Calculated properties

Crystal & Space group & System & Functional & Remark & Result & expt. \\
\hline
MoO9TeW & P3m1, trigonal & - & PET-OMat-S (machine-learned potential) & doubtful: the cell and its end members may not have kept one structure & W2MoO9–Te2MoO9 mixing energy (P-3m1 endmembers as reference) -14.53 meV atom⁻¹ & - \\
Al (aluminum) & - & (001) facet, film 8.0 angstroms in thickness & PBEsol & - & γ_surf 1.1 J/m² & Al (Fm-3m): mean surface energy 0.98 J/m² \\
Al3AsNP & Imm2, orthorhombic & (010) facet, film 5.5 angstroms in thickness & r2SCAN & - & γ_surf 1.0 J/m² & - \\
HLi4P & C2/c, monoclinic & - & HSE06 & - & calculated widest DOS gap near the Fermi level E_F 1.800 eV; calculated highest occupied to lowest unoccupied eigenvalue gap 1.800 eV & - \\
NiRuSi4 & - & (101)-cut slab, thickness ≈ 13 Å, indexed as {111} in the underlying cubic cell, Ge substituted for the outermost Si & LDA & - & DOS within ~0.2 eV of E_F 0.307 states/eV per atom & - \\
TiSiO4 (titanium orthosilicate) & C2, monoclinic & - & PBE & - & calculated widest DOS gap near the Fermi level E_F 3.699 eV; calculated highest occupied to lowest unoccupied eigenvalue gap 3.699 eV & - \\
CdSe (cadmium selenide) & - & (110)-cut slab, thickness ≈ 8 Å, Te substituted for the outermost Se & PBE+SOC & - & calculated band gap 0.0 eV & - \\
MoNTa & P4/nmm, tetragonal & carbon replacing nitrogen (C(N)), 1 of 8 replaced & PBEsol & - & substitution energy E_sub 1.2 eV & - \\
ordered Sn0.25Ge0.125Si0.625 & Amm2, orthorhombic & - & PBEsol & - & shear modulus (VRH average) 44.26 GPa; isotropic Young's modulus in the Voigt–Reuss–Hill (VRH) scheme 110.5 GPa; maximum zone-centre vibrational frequency of the computational cell 461.1 cm^-1; Ge3Si5–Sn3Si5 mixing energy (Amm2 endmembers as reference) -13.65 meV atom⁻¹; Poisson's ratio (Voigt–Reuss–Hill average) 0.248; theoretical Vickers hardness (H_v, empirical model) 6.683 GPa & - \\
Pb5SSe2Te2 & R3m & (11-20) surface, 8.8 Å film & PBEsol & - & calculated band gap 1.0 eV & - \\
ordered Sc0.5In0.25Al0.25N & C2/m, monoclinic & (010) facet, film 7.9 angstroms in thickness & PBE & - & mean NN distance 2.057 Å; distance between the top and bottom atomic planes of the slab 6.384 Å; min. internuclear distance 1.898 Å & - \\
AsBrNaY & P4/mmm, tetragonal & neutral yttrium interstitial (Y(i)), calculated in a cell of 32 atoms & PBEsol & - & largest host-atom relaxation distance 3.684 Å & - \\
AlAs3BIn & Imm2, orthorhombic & neutral aluminum interstitial (Al(i)), calculated in a cell of 30 atoms & r2SCAN & - & calculated widest DOS gap near the Fermi level E_F 0.285 eV; calculated highest occupied to lowest unoccupied eigenvalue gap 0.285 eV & - \\
Cr2SeTe & P4mm & sheet, 1 layer & PBEsol & doubtful & DOS within ~0.2 eV of E_F 0.707 states/eV per atom; spin polarisation near the Fermi level 64.69 % & - \\
HfVTe4 & P2/m & - & PBE & - & DOS within ~0.2 eV of E_F 0.491 states/eV per atom; spin polarisation near the Fermi level 56.34 %; maximum site-projected spin moment 1.429 μB & - \\
TlBiTe2 (thallium bismuth telluride) & - & (11-20)-cut slab, thickness ≈ 11 Å, Lu substituted for the outermost Bi & PW91 & - & electron affinity χ 4.0 eV & - \\